* CoPdNi(1 0 0) slab (I4mm, No. 107), 5.3 Å slab: PBE surface energy 1.87 J/m2
* beta-germanium(IV) nitride(0001) slab, 7.7 Å slab: PBE+D3 surface energy 2.13 J/m2
* zinc-blende tantalum monocarbide(1 1 0) slab, 8.4 Å slab: PET-OMat-S (machine-learned potential) surface energy 2.04 J/m2 [experiment: TaC (phase not stated): mean surface energy 1.29 J/m² (1373 K)]
* CaAg$_{2}$P$_{2}$(1 0 0) slab (I4/mmm, No. 139), 6.3 Å slab: PBE surface energy 0.75 J/m2
* L10 AuAg (P4/mmm), (110) surface, 10.3 Å film: PBE surface energy 0.86 J/m2
* Li2RuSb2 (Cmcm), (010) surface, 7.0 Å film: PET-OMAD-S (machine-learned potential) surface energy 0.19 J/m2
* face-centered cubic aluminum(1 1 0) slab, 5.6 Å slab: r2SCAN (remark: doubtful: it includes the strain energy of another functional's geometry) surface energy 1.02 J/m2 [experiment: Al (Fm-3m): mean surface energy 0.98 J/m² (crystal-vapor)]
* chalcopyrite CuGaSe2 (I-42d), (110) surface, 7.9 Å film: vdW-DF2 (remark: doubtful: it includes the strain energy of another functional's geometry) surface energy 0.38 J/m2
* zirconium germanate (ZrGeO$_{4}$) (I$\bar{4}$m2, No. 119), (1 0 0) face, 7.7 Å slab: SevenNet-0 (machine-learned potential) surface energy 0.64 J/m2
* YAuZn4 (P6/mmm), (11-20) surface, 8.8 Å film: PBEsol (remark: doubtful: it includes the strain energy of another functional's geometry) surface energy 1.64 J/m2
* M'-type yttrium tantalate(0 1 0) slab, 16.3 Å slab: PET-OMat-S (machine-learned potential) surface energy 0.60 J/m2
* PbCdS$_{2}$(10$\bar{1}$0) slab (R$\bar{3}$m, No. 166), 4.6 Å slab: PBEsol surface energy 0.39 J/m2
* PbSnSe$_{2}$(11$\bar{2}$0) slab (R$\bar{3}$m, No. 166), 8.7 Å slab: SevenNet-l3i5 (machine-learned potential) surface energy 0.19 J/m2
* body-centered cubic molybdenum(1 1 0) slab, 8.9 Å slab: LDA (VWN) (remark: doubtful: it includes the strain energy of another functional's geometry) surface energy 3.28 J/m2 [experiment: Mo (bcc, Im-3m): mean surface energy 2.2 J/m²]
* RuIrNiCu(1 1 0) slab (Pmm2, No. 25), 8.7 Å slab: PW91 (remark: doubtful: it includes the strain energy of another functional's geometry) surface energy 2.02 J/m2
* tantalum mononitride (TaN) (P6$_{3}$/mmc, No. 194), (10$\bar{1}$0) face, 7.6 Å slab: PET-OMAD-S (machine-learned potential) surface energy 2.06 J/m2
* yttrium orthoaluminate (YAlO$_{3}$) (R$\bar{3}$c, No. 167), (11$\bar{2}$0) face, 8.0 Å slab: r2SCAN surface energy 1.51 J/m2
* YScInN$_{3}$(1 1 0) slab (I4mm, No. 107), 4.7 Å slab: SevenNet-l3i5 (machine-learned potential) surface energy 0.73 J/m2
* W (Im-3m), (110) surface, 8.9 Å film: PBE (remark: doubtful: it includes the strain energy of another functional's geometry) surface energy 3.20 J/m2 [experiment: W (bcc, Im-3m): mean surface energy 2.8 J/m²]
* lithium hexafluorohafnate (Li$_{2}$HfF$_{6}$) (P$\bar{3}$1m, No. 162), (10$\bar{1}$0) face, 12.9 Å slab: r2SCAN (remark: doubtful: it includes the strain energy of another functional's geometry) surface energy 0.37 J/m2
* SrZrBi$_{2}$(11$\bar{2}$0) slab (R$\bar{3}$m, No. 166), 8.6 Å slab: PBEsol surface energy 0.74 J/m2
* Ni$_{3}$Te$_{2}$(0 1 0) slab (P2$_{1}$/m, No. 11), 7.5 Å slab: SevenNet-l3i5 (machine-learned potential) surface energy 0.53 J/m2
* Cd$_{3}$S$_{2}$Se(1 0 0) slab (Imm2, No. 44), 8.4 Å slab: r2SCAN surface energy 0.41 J/m2
* CuPt-ordered In$_{2}$SbAs(11$\bar{2}$0) slab (R3m, No. 160), 8.9 Å slab: LDA (remark: doubtful: it includes the strain energy of another functional's geometry) surface energy 0.53 J/m2
* Cd3SSeTe (Imm2), (100) face, 8.9 Å film: r2SCAN (remark: doubtful: it includes the strain energy of another functional's geometry) surface energy 0.32 J/m2
* NaCl-type calcium selenide(0 0 1) slab, 8.8 Å slab: SevenNet-0 (machine-learned potential) surface energy 0.32 J/m2
* hexagonal gallium(III) phosphide(11$\bar{2}$0) slab, 5.7 Å slab: LDA surface energy 0.94 J/m2 [experiment: GaP (zinc-blende, F-43m): surface energy 1.9 J/m² ((110) face)]
* AuSbTe2 (R3m), (11-20) surface, 8.3 Å film: PBE surface energy 0.27 J/m2
* FeCoNi(0 1 0) slab (Imm2, No. 44), 7.0 Å slab: PBEsol surface energy 2.79 J/m2
* LaIrSi$_{3}$(1 0 0) slab (I4mm, No. 107), 8.6 Å slab: RPBE (remark: doubtful: it includes the strain energy of another functional's geometry) surface energy 1.10 J/m2
* In$_{2}$GaSb$_{3}$(1 0 0) slab (I$\bar{4}$m2, No. 119), 6.9 Å slab: PBE surface energy 0.40 J/m2
* schiavinatoite (BNbO$_{4}$), (1 1 0) face, 4.4 Å slab: PET-OMAD-S (machine-learned potential) surface energy 1.42 J/m2